Relaxed structures from a DFT study of these cases:
- a 2-atom Re cluster on monolayer 1T-PtSe2
- a single Re adatom on monolayer 1T-PtSe2
- a 3-atom Re cluster on monolayer 1T-PtSe2
- a 4-atom Re cluster on monolayer 1T-PtSe2
- a 5-atom Re cluster on monolayer 1T-PtSe2
- a 6-atom Re cluster on monolayer 1T-PtSe2

They can include metastable forms and reference structures, such as a clean host or a free molecule. Learned potentials proposed many of the starting structures, and made any amorphous part.

A slab (Pt16Re6Se32, net moment 2 μB), relaxed in r2SCAN+rVV10:
54
Lattice="14.7368 0 0 7.3684 12.7624 0 0 0 21.2" pbc="T T F"
Se 5.588 5.173 1.84
Se 18.337 8.628 1.829
Se 7.45 8.598 1.865
Se 20.266 11.819 1.947
Se 3.646 2.076 2.01
Se 11.045 2.124 2.029
Se 14.7 2.171 1.953
Se 9.302 5.259 1.981
Se 12.922 5.306 2.025
Se 16.48 5.281 1.954
Se 9.212 11.714 2.044
Se 16.561 11.704 2.047
Se 7.401 2.123 2.058
Se 11.086 8.514 2.066
Se 14.732 8.494 2.087
Se 12.897 11.69 2.095
Pt 18.367 6.372 3.112
Pt 20.248 9.636 3.144
Pt 7.414 6.359 3.156
Pt 11.052 0.015 3.349
Pt 14.725 0.038 3.338
Pt 5.527 3.161 3.329
Pt 12.885 3.184 3.349
Pt 16.541 3.174 3.322
Pt 7.371 0.006 3.401
Pt 9.239 3.189 3.399
Pt 14.731 6.35 3.394
Pt 11.091 6.36 3.365
Pt 9.225 9.579 3.366
Pt 12.907 9.567 3.425
Pt 16.591 9.583 3.363
Pt 11.043 12.758 3.398
Se 5.495 7.462 4.202
Se 3.668 4.273 4.601
Se 18.481 10.619 4.615
Se 1.818 1.074 4.688
Se 5.517 1.083 4.722
Se 9.216 1.061 4.727
Se 12.89 1.073 4.674
Se 14.73 4.215 4.686
Se 7.321 4.339 4.686
Se 11.072 4.253 4.716
Se 9.181 7.408 4.651
Se 12.902 7.426 4.739
Se 16.654 7.432 4.713
Se 7.3 10.557 4.691
Se 11.038 10.629 4.735
Se 14.765 10.627 4.743
Re 5.426 7.549 6.619
Re 6.594 5.513 6.697
Re 4.164 5.041 6.831
Re 17.86 7.031 6.838
Re 7.058 9.241 6.829
Re 8.231 7.31 6.908

A slab (Pt16Re6Se32, net moment 2 μB), relaxed in r2SCAN+rVV10:
54
Lattice="14.7368 0 0 7.3684 12.7624 0 0 0 21.2" pbc="T T F"
Se 3.604 2.297 1.831
Se 12.821 11.552 1.832
Se 7.536 2.126 1.862
Se 5.483 5.552 1.922
Se 9.044 11.548 1.921
Se 16.81 11.621 1.938
Se 20.311 11.601 1.909
Se 14.706 2.136 2.046
Se 9.239 5.333 2.049
Se 7.341 8.517 1.978
Se 18.421 8.544 1.985
Se 11.076 2.11 2.104
Se 12.897 5.323 2.112
Se 16.57 5.368 2.102
Se 11.015 8.484 2.092
Se 14.762 8.482 2.062
Pt 5.529 3.358 3.101
Pt 10.917 12.699 3.07
Pt 14.866 12.667 3.108
Pt 7.365 6.437 3.332
Pt 5.521 9.564 3.325
Pt 22.046 12.715 3.316
Pt 9.235 3.182 3.384
Pt 12.9 3.188 3.427
Pt 16.57 3.227 3.362
Pt 11.047 6.377 3.429
Pt 14.736 6.395 3.439
Pt 18.413 6.451 3.403
Pt 9.147 9.532 3.392
Pt 12.863 9.548 3.362
Pt 16.64 9.559 3.361
Pt 18.524 12.72 3.366
Se 5.508 1.07 3.998
Se 1.885 1.071 4.604
Se 7.347 4.222 4.643
Se 14.695 10.661 4.638
Se 12.925 1.043 4.724
Se 9.186 7.426 4.743
Se 5.54 7.482 4.696
Se 7.319 10.627 4.679
Se 18.467 10.609 4.692
Se 11.066 10.703 4.726
Se 9.145 1.046 4.772
Se 3.701 4.214 4.756
Se 11.044 4.241 4.755
Se 14.753 4.254 4.755
Se 12.883 7.466 4.759
Se 16.58 7.471 4.765
Re 3.975 1.05 5.992
Re 6.242 2.414 5.988
Re 13.653 12.522 5.986
Re 11.709 11.674 6.943
Re 7.923 1.152 6.959
Re 4.207 3.148 6.955

A slab (Pt16Re6Se32), relaxed in r2SCAN+rVV10:
54
Lattice="14.7368 0 0 7.3684 12.7624 0 0 0 21.2" pbc="T T F"
Se 14.143 8.231 1.455
Se 18.586 9.222 1.553
Se 16.58 4.988 1.739
Se 5.676 5.101 1.897
Se 12.665 5.107 1.91
Se 9.225 5.268 2.029
Se 10.975 8.479 2.028
Se 7.366 8.569 2.026
Se 16.687 12.038 1.979
Se 7.327 2.163 2.105
Se 12.886 11.717 2.069
Se 3.702 2.107 2.215
Se 11.065 2.1 2.158
Se 14.759 2.11 2.215
Se 9.203 11.73 2.196
Se 20.304 11.832 2.222
Pt 3.74 6.33 2.649
Pt 16.551 9.794 2.756
Pt 14.601 6.238 2.883
Pt 7.371 6.344 3.27
Pt 11.012 6.32 3.348
Pt 12.875 9.5 3.26
Pt 7.392 0.05 3.382
Pt 9.194 3.187 3.413
Se 16.573 7.515 3.431
Pt 9.203 9.559 3.431
Pt 20.252 9.683 3.383
Pt 1.893 3.189 3.516
Pt 5.534 3.184 3.509
Pt 12.863 3.176 3.471
Pt 11.086 12.74 3.5
Pt 0.039 0.025 3.584
Pt 11.082 0.053 3.568
Se 5.354 7.399 4.312
Se 13.017 7.363 4.542
Se 14.828 10.526 4.485
Se 7.386 4.307 4.723
Se 14.78 4.351 4.746
Se 9.179 7.412 4.689
Se 11.121 10.564 4.749
Se 5.56 1.031 4.831
Se 9.165 1.096 4.797
Se 11.016 4.253 4.753
Se 7.383 10.594 4.846
Se 1.93 1.075 4.899
Se 12.939 1.105 4.923
Se 3.692 4.104 5.091
Se 18.661 10.707 5.095
Re 17.945 6.619 5.409
Re 16.771 9.008 5.465
Re 15.37 6.771 5.626
Re 18.085 8.162 7.306
Re 16.824 6.118 7.476
Re 15.685 8.254 7.496

A slab (Pt16Re6Se32, net moment 2.5 μB), relaxed in r2SCAN+rVV10:
54
Lattice="14.7368 0 0 7.3684 12.7624 0 0 0 21.2" pbc="T T F"
Se 18.341 8.627 1.835
Se 14.707 2.145 1.943
Se 5.556 5.165 1.858
Se 7.453 8.613 1.866
Se 20.271 11.808 1.944
Se 3.665 2.073 2.026
Se 11.055 2.123 1.988
Se 9.284 5.266 1.987
Se 12.904 5.314 1.999
Se 16.487 5.27 1.951
Se 16.551 11.712 2.043
Se 7.378 2.125 2.075
Se 11.08 8.519 2.071
Se 14.735 8.501 2.087
Se 9.225 11.711 2.059
Se 12.898 11.69 2.107
Pt 18.371 6.364 3.12
Pt 7.411 6.378 3.156
Pt 20.247 9.632 3.154
Pt 11.05 0.022 3.329
Pt 14.729 0.031 3.343
Pt 12.89 3.187 3.316
Pt 16.544 3.164 3.321
Pt 7.371 0.005 3.413
Pt 5.518 3.165 3.36
Pt 9.236 3.185 3.384
Pt 14.73 6.348 3.375
Pt 11.088 6.357 3.36
Pt 9.225 9.581 3.38
Pt 12.905 9.563 3.429
Pt 16.593 9.59 3.361
Pt 11.05 12.757 3.413
Se 5.497 7.46 4.21
Se 12.889 1.081 4.65
Se 3.655 4.265 4.625
Se 18.48 10.635 4.612
Se 1.819 1.073 4.696
Se 5.521 1.079 4.744
Se 9.228 1.066 4.714
Se 11.078 4.242 4.687
Se 14.723 4.212 4.666
Se 7.313 4.359 4.698
Se 9.198 7.422 4.652
Se 12.908 7.414 4.729
Se 16.662 7.426 4.707
Se 7.298 10.563 4.691
Se 14.766 10.623 4.74
Se 11.044 10.624 4.752
Re 5.449 7.531 6.631
Re 6.601 5.481 6.743
Re 4.167 5.05 6.838
Re 17.876 7.049 6.839
Re 7.066 9.237 6.825
Re 8.232 7.305 6.882

A slab (Pt16Re6Se32), relaxed in r2SCAN+rVV10:
54
Lattice="14.7368 0 0 7.3684 12.7624 0 0 0 21.2" pbc="T T F"
Se 17.163 4.884 1.457
Se 19.09 8.217 1.454
Se 14.363 8.722 1.805
Se 5.867 5.119 1.933
Se 12.587 5.348 1.938
Se 16.399 11.952 1.936
Se 14.747 2.116 1.962
Se 11.009 2.154 1.997
Se 20.279 11.697 1.96
Se 3.767 2.032 2.132
Se 7.379 2.061 2.145
Se 9.273 5.342 2.145
Se 7.492 8.485 2.131
Se 9.251 11.676 2.212
Se 11.025 8.537 2.308
Se 12.856 11.707 2.308
Pt 14.618 6.388 2.685
Pt 16.511 9.674 2.685
Pt 3.943 6.232 2.903
Pt 1.898 3.195 3.248
Pt 5.549 9.522 3.245
Pt 11.002 0.028 3.257
Pt 12.846 3.222 3.259
Pt 14.701 0.02 3.364
Pt 5.598 3.154 3.448
Pt 9.231 3.179 3.413
Pt 7.435 6.338 3.447
Se 16.63 7.416 3.408
Pt 3.654 0.016 3.593
Pt 7.337 0.02 3.575
Pt 11.02 6.399 3.575
Pt 9.18 9.589 3.593
Pt 12.838 9.604 3.641
Se 14.759 4.466 4.3
Se 18.247 10.511 4.293
Se 12.852 1.088 4.619
Se 3.654 4.342 4.649
Se 5.435 7.428 4.646
Se 9.277 1.06 4.741
Se 11.088 4.199 4.741
Se 1.723 1.162 4.757
Se 7.418 4.226 4.789
Se 7.221 10.689 4.756
Se 5.492 1.11 4.917
Se 9.152 7.451 4.916
Se 10.984 10.675 4.999
Se 12.698 7.591 5.17
Se 14.51 10.731 5.17
Re 15.099 6.794 5.416
Re 16.4 9.049 5.411
Re 17.726 6.781 5.64
Re 15.031 8.34 7.275
Re 16.244 6.249 7.474
Re 17.445 8.339 7.471

A slab (Pt16Re6Se32, net moment 1 μB), relaxed in r2SCAN+rVV10:
54
Lattice="14.7368 0 0 7.3684 12.7624 0 0 0 21.2" pbc="T T F"
Se 11.077 8.552 1.198
Se 9.03 5.034 1.671
Se 7.262 8.369 1.697
Se 9.228 11.865 1.709
Se 12.978 11.958 1.692
Se 3.59 2.291 1.82
Se 5.347 5.235 1.768
Se 16.706 5.219 1.82
Se 7.381 2.092 1.853
Se 20.268 11.673 1.893
Se 11.093 2.076 2.012
Se 14.652 2.223 2.016
Se 12.836 5.38 2.006
Se 14.618 8.478 2.048
Se 18.309 8.486 1.979
Se 16.607 11.623 2.005
Pt 9.232 9.568 2.636
Pt 9.881 6.97 2.863
Pt 3.715 0.101 3.025
Pt 7.296 6.243 2.991
Pt 11.831 10.258 3.02
Pt 14.871 6.264 3.073
Pt 7.394 0.01 3.238
Pt 5.508 3.163 3.154
Pt 3.695 6.322 3.238
Re 12.459 7.664 3.17
Pt 5.562 9.5 3.156
Pt 7.405 12.746 3.178
Pt 9.181 3.091 3.253
Pt 16.585 3.204 3.288
Pt 18.457 12.698 3.303
Pt 12.822 3.198 3.433
Pt 16.526 9.553 3.41
Se 7.583 10.49 4.306
Se 1.9 0.988 4.514
Se 5.494 1.043 4.476
Se 7.339 4.241 4.462
Se 5.635 7.376 4.471
Se 9.222 0.997 4.64
Se 12.955 0.969 4.613
Se 3.732 4.211 4.566
Se 16.541 7.356 4.647
Se 18.514 10.555 4.595
Re 10.738 8.614 4.746
Se 14.646 4.318 4.766
Re 11.462 6.133 4.938
Se 15.008 10.936 4.903
Se 10.899 3.766 4.96
Re 13.193 9.295 5.084
Re 13.835 6.73 5.457
Se 9.641 7.041 6.422
Se 11.41 10.239 6.572
Re 11.994 7.77 6.766
Se 14.326 8.33 7.267

A slab (Pt16Re6Se32, net moment 2 μB), relaxed in PBEsol:
54
Lattice="14.8016 0 0 7.4008 12.8186 0 0 0 21.2933" pbc="T T F"
Se 5.572 5.181 1.897
Se 18.41 8.647 1.867
Se 7.501 8.659 1.897
Se 11.096 2.141 2.045
Se 14.771 2.16 1.995
Se 9.328 5.286 2.029
Se 12.961 5.333 2.047
Se 16.552 5.289 1.996
Se 20.366 11.873 1.979
Se 3.69 2.094 2.087
Se 7.403 2.141 2.125
Se 14.8 8.529 2.132
Se 11.126 8.555 2.121
Se 9.263 11.753 2.112
Se 16.626 11.766 2.087
Se 12.955 11.741 2.151
Pt 7.443 6.414 3.149
Pt 18.451 6.396 3.125
Pt 20.338 9.677 3.137
Pt 11.1 0.021 3.342
Pt 12.946 3.199 3.338
Pt 16.619 3.18 3.343
Pt 7.403 0.005 3.428
Pt 14.796 0.025 3.361
Pt 5.545 3.184 3.391
Pt 9.268 3.202 3.41
Pt 11.134 6.386 3.378
Pt 14.794 6.374 3.397
Pt 9.269 9.62 3.405
Pt 12.963 9.604 3.443
Pt 16.668 9.623 3.373
Pt 11.1 12.812 3.43
Se 5.523 7.501 4.179
Se 12.946 1.082 4.64
Se 3.676 4.308 4.613
Se 9.226 7.452 4.64
Se 18.572 10.671 4.582
Se 1.827 1.075 4.684
Se 5.547 1.079 4.735
Se 9.269 1.067 4.702
Se 14.787 4.229 4.659
Se 11.126 4.26 4.675
Se 7.345 4.396 4.679
Se 12.962 7.448 4.715
Se 16.742 7.448 4.686
Se 7.321 10.596 4.669
Se 11.1 10.673 4.742
Se 14.835 10.669 4.718
Re 5.43 7.596 6.596
Re 6.596 5.563 6.681
Re 4.18 5.086 6.835
Re 17.94 7.073 6.818
Re 7.082 9.265 6.778
Re 8.242 7.341 6.859

A slab (Pt16Re6Se32, net moment 2 μB), relaxed in rev-vdW-DF2:
54
Lattice="14.8747 0 0 7.4374 12.8819 0 0 0 21.3984" pbc="T T F"
Se 5.597 5.207 1.885
Se 7.533 8.704 1.887
Se 18.508 8.696 1.856
Se 11.155 2.148 2.019
Se 14.842 2.176 1.966
Se 9.372 5.313 2.013
Se 16.639 5.317 1.983
Se 13.026 5.358 2.022
Se 20.466 11.928 1.964
Se 3.705 2.1 2.069
Se 7.441 2.149 2.109
Se 11.181 8.601 2.107
Se 14.873 8.574 2.117
Se 9.312 11.811 2.097
Se 13.02 11.8 2.14
Se 16.706 11.828 2.069
Pt 7.481 6.439 3.172
Pt 18.54 6.425 3.152
Pt 20.438 9.729 3.163
Pt 13.011 3.215 3.347
Pt 7.44 0.006 3.447
Pt 11.155 0.023 3.355
Pt 14.869 0.029 3.371
Pt 5.572 3.196 3.403
Pt 9.318 3.216 3.42
Pt 16.697 3.194 3.356
Pt 11.192 6.417 3.389
Pt 14.866 6.405 3.408
Pt 9.314 9.668 3.422
Pt 16.75 9.674 3.387
Pt 11.154 12.875 3.449
Pt 13.027 9.652 3.462
Se 5.551 7.538 4.223
Se 18.658 10.733 4.633
Se 1.832 1.08 4.73
Se 9.317 1.075 4.749
Se 13.011 1.089 4.681
Se 14.857 4.25 4.701
Se 3.692 4.316 4.666
Se 11.184 4.28 4.717
Se 7.38 4.407 4.742
Se 9.277 7.487 4.691
Se 16.819 7.49 4.745
Se 7.361 10.652 4.728
Se 5.574 1.086 4.785
Se 13.028 7.482 4.761
Se 11.153 10.724 4.793
Se 14.911 10.72 4.768
Re 5.459 7.63 6.66
Re 6.63 5.587 6.756
Re 4.197 5.106 6.907
Re 18.033 7.109 6.903
Re 8.286 7.386 6.933
Re 7.111 9.312 6.87

A slab (Pt16Re6Se32), relaxed in PBEsol:
54
Lattice="14.8016 0 0 7.4008 12.8186 0 0 0 21.2933" pbc="T T F"
Se 17.243 4.886 1.505
Se 19.191 8.261 1.505
Se 14.403 8.776 1.805
Se 14.809 2.117 2.02
Se 11.053 2.164 2.05
Se 5.906 5.136 1.989
Se 12.611 5.362 1.975
Se 20.373 11.754 2.02
Se 16.464 12.035 1.975
Se 3.789 2.051 2.188
Se 7.415 2.069 2.203
Se 9.317 5.362 2.203
Se 7.519 8.512 2.187
Se 11.068 8.565 2.348
Se 9.293 11.726 2.268
Se 12.918 11.77 2.349
Pt 14.667 6.411 2.628
Pt 16.583 9.73 2.628
Pt 3.968 6.255 2.921
Pt 11.05 0.032 3.279
Pt 1.904 3.205 3.278
Pt 12.899 3.233 3.279
Se 16.693 7.454 3.31
Pt 5.577 9.568 3.278
Pt 14.768 0.019 3.394
Pt 9.271 3.193 3.439
Pt 5.623 3.167 3.486
Pt 7.469 6.365 3.486
Pt 3.673 0.016 3.618
Pt 7.369 0.02 3.608
Pt 11.068 6.427 3.608
Pt 9.223 9.629 3.617
Pt 12.896 9.646 3.635
Se 14.825 4.512 4.232
Se 18.306 10.543 4.231
Se 12.907 1.094 4.615
Se 3.665 4.379 4.637
Se 5.441 7.455 4.637
Se 9.321 1.067 4.742
Se 11.137 4.213 4.742
Se 1.737 1.163 4.755
Se 7.456 4.241 4.797
Se 7.262 10.733 4.755
Se 5.514 1.107 4.921
Se 9.199 7.49 4.92
Se 11.047 10.713 4.986
Se 12.785 7.638 5.142
Se 14.579 10.746 5.142
Re 15.169 6.824 5.328
Re 16.476 9.088 5.327
Re 17.801 6.814 5.561
Re 15.095 8.377 7.184
Re 16.308 6.285 7.392
Re 17.513 8.372 7.391

A slab (Pt16Re6Se32), relaxed in rev-vdW-DF2:
54
Lattice="14.8747 0 0 7.4374 12.8819 0 0 0 21.3984" pbc="T T F"
Se 17.338 4.919 1.488
Se 19.283 8.289 1.487
Se 14.481 8.815 1.812
Se 14.884 2.131 1.997
Se 11.11 2.174 2.026
Se 5.932 5.163 1.965
Se 12.687 5.388 1.959
Se 20.471 11.808 1.997
Se 16.552 12.083 1.959
Se 3.804 2.056 2.167
Se 7.453 2.081 2.174
Se 9.362 5.387 2.174
Se 7.559 8.559 2.166
Se 11.123 8.615 2.339
Se 9.337 11.785 2.252
Se 12.976 11.823 2.339
Pt 14.736 6.446 2.682
Pt 16.66 9.779 2.682
Pt 3.993 6.283 2.941
Pt 11.105 0.032 3.291
Pt 1.915 3.225 3.286
Pt 12.963 3.249 3.291
Pt 5.603 9.611 3.286
Pt 14.839 0.021 3.404
Pt 9.318 3.208 3.445
Se 16.778 7.489 3.377
Pt 5.653 3.182 3.487
Pt 7.508 6.395 3.487
Pt 3.688 0.018 3.634
Pt 7.406 0.021 3.611
Pt 11.122 6.457 3.611
Pt 9.265 9.679 3.633
Pt 12.957 9.695 3.668
Se 14.897 4.519 4.309
Se 18.41 10.603 4.309
Se 12.971 1.099 4.659
Se 3.687 4.386 4.692
Se 5.482 7.496 4.692
Se 9.364 1.073 4.779
Se 1.74 1.175 4.799
Se 11.19 4.236 4.779
Se 7.492 4.262 4.83
Se 7.29 10.788 4.798
Se 5.544 1.117 4.958
Se 9.242 7.521 4.958
Se 11.092 10.771 5.038
Se 12.829 7.669 5.202
Se 14.648 10.819 5.202
Re 15.238 6.864 5.416
Re 16.549 9.135 5.414
Re 17.887 6.848 5.632
Re 15.182 8.412 7.297
Re 16.401 6.304 7.478
Re 17.616 8.41 7.478
